Computed values

Q: What does rVV10 give for BaBi2O4 (R-3m, rhombohedral)?
A: The C13 is 35.00 GPa, the C33 is 71.87 GPa, the C44 is 11.43 GPa and the Hill-averaged Poisson ratio is 0.402.

Q: What does BEEF-vdW give for a RuNi4(010) slab (Immm, orthorhombic) (3.5 Å thick)?
A: The magnetic moment is 0.58 μ_B/atom.

Q: What does r2SCAN give for Si at the Zn position (6-fold site) in tetragonal Zn2TiO4 (1 in every 8 substituted)?
A: The substitution energy E_sub is -0.92 eV.

Q: What does PBEsol+DMFT give for a neutral Cr-on-Cu antisite in CrPt6Cu (Fm-3m) (32-atom cell)?
A: The largest persistent d-electron local moment in the paramagnet is 3.611 μB and the largest instantaneous d-electron local moment is 3.833 μB.

Q: What does r²SCAN+D3(BJ) give for Bi at the S position (site 1 of 5) in TiSn3S5Se3 (Pm, monoclinic) (10% Bi substitution)?
A: The unit-cell parameter a is 6.529 angstrom, the lattice parameter b is 3.679 angstrom, the c-axis lattice parameter is 11.89 angstrom and the relative change in volume per atom is 1.521 %.

Q: What does r2SCAN give for a neutral O vacancy in Ba2MgPtO6 (Fm-3m) (30-atom cell)?
A: The mean outward relaxation of the nearest neighbours around the defect is 0.105 angstrom and the largest displacement of a host atom is 0.171 angstrom.

Q: What does HISS give for the (100) surface of Rb2PdH4 (P42/mnm) (14.5 Å film)?
A: The calculated smallest direct gap is 4.559 eV.

Q: What does r2SCAN give for a neutral Cd vacancy (site 1 of 5) in Cd5ZnS3Se3 (Pm) (24-atom cell)?
A: The mean outward relaxation of the nearest neighbours around the defect is -0.137 angstrom and the largest displacement of a host atom is 0.236 angstrom.

Task: estimate the PBEsol result for a Sr4S3(10-11) slab (R-3m, rhombohedral) (7.3 Å thick).
Answer: calculated band gap 0.00 eV

Task: estimate the r²SCAN+D3(BJ) result for S at the I position in NbSe2IBr (P-1, triclinic) (1 in every 6 substituted).
Answer: unit-cell parameter a 6.799 angstrom, lattice parameter b 6.853 angstrom, c-axis lattice parameter 7.648 angstrom, average nearest-neighbor distance at the 2-coordinate dopant site 2.494 angstrom and relative change in volume per atom -1.476 %

Q: What does PET-OMat-S (machine-learned potential) give for a Ba4SbS2(110) slab (Cmcm, orthorhombic) (8.9 Å thick)?
A: The specific surface energy is 0.36 J/m².

Q: What does PBEsol+DMFT give for Pt at the Ir position in IrCo5Al2 (Amm2, orthorhombic) (1 in every 4 substituted)?
A: The largest persistent d-electron local moment in the paramagnet is 0.787 μB and the largest instantaneous d-electron local moment is 1.587 μB.

Q: What does r2SCAN give for a neutral Ti-on-vanadium antisite (site 1 of 2) in TiV5Sb2 (P-4m2, tetragonal) (supercell size: 32 atoms)?
A: The mean outward relaxation of the nearest neighbours around the defect is 0.017 angstrom and the largest displacement of a host atom is 0.074 angstrom.

Task: estimate the PBEsol result for a Cs2RbMnO4(100) slab (Imm2, orthorhombic) (9.4 Å thick).
Answer: specific surface energy 0.33 J/m²

Q: What does LDA give for a CsLi2BiBr6(11-20) slab (R-3, rhombohedral) (10.4 Å thick) (remark: doubtful: it includes the strain energy of another functional's geometry)?
A: The specific surface energy is 0.24 J/m².

Q: What does sX-LDA give for ZnSnSb2 (I-42d)?
A: The calculated band gap is 0.40 eV.
Experiment gives it a band gap of 0.4 eV (chalcopyrite, 298 K).